Within ωB97M-V//ωB97X-D3(BJ), an intermediate of the gas-phase ligand exchange Ti(CH3)Cl3 + Zn(C2H5)2 → Ti(C2H5)Cl3 + Zn(C2H5)(CH3) (singlet, whose only reacting bonds are the old Ti-C and the new Ti-C, off the path) (remark: not checked against measurements) is found to have an enthalpy at 298 K relative to the separated reactants of -50.8 kJ/mol.

Within r2SCAN ΔSCF on HSE06 geometries, an O atom (bonded to 1 H at 0.99 Å and 2 Ge at 1.88 to 1.90 Å; bonded to the added H; 4.8 Å into the amorphous GeO2 from the interface) at interstitial H (charge +1; 3.8 Å into the amorphous GeO2 from the interface) in a stack of GeO2 on Ge(001) (remark: atoms' shifts narrowly missed their lab check; one small model of the interface; a final state kept from drawing electrons into an empty level) is found to have a core-level O 1s binding-energy shift (relative to the same atom without the defect) of 2.84 eV.

Within TASK, W on Ga's site near the interface of amorphous SiO2 on β-Ga2O3(-201) (2.6 Å into the β-Ga2O3 from interface 1) (remark: one site in one model) is found to have a transition level above valence band of β-Ga2O3 (+3/+2) of 1.20 eV, a transition level above valence band of β-Ga2O3 (+2/+1) of 2.30 eV and a transition level above valence band of β-Ga2O3 (+1/0) of 3.26 eV.

The reaction Si-Si + CH3OH → Si-OCH3 + H-Si of one molecule with one Si-Si bond in amorphous Si:H at 10 at.% H concentration (cell composition H12Si108) (at one 2.45 Å bond picked for a low transition state, with the attacked Si bonded to 1 H and 3 Si, and the leaving Si to 4 Si at angles of 109°, 119° and 122° to the bond) was studied in transition-state theory on r2SCAN+rVV10 (remark: not checked against measurements; a learned potential made the glass; may be several orders of magnitude too high; no tunnelling or back reaction), where its log10 of the rate constant in s⁻¹ (once the molecule is beside the bond, 25 °C) equals -7.1.